{"compound": "Mo(CH3)Cl3 on Mo(110)", "method": "rev-vdW-DF2", "remark": "a bond is so stretched that an adsorbate may be little more than its pieces", "shortest Mo-Mo bond length at the adsorbate/surface interface [Å]": 2.50, "d_min(C–Mo), adsorbate C to surface Mo [Å]": 2.38, "d_min(H–Mo), adsorbate H to surface Mo [Å]": 2.06, "d_min(Cl–Mo), adsorbate Cl to surface Mo [Å]": 2.52, "Mo–C bond length in the adsorbate [Å]": 2.17, "r_max(C–H), adsorbate-internal bonds [Å]": 1.15}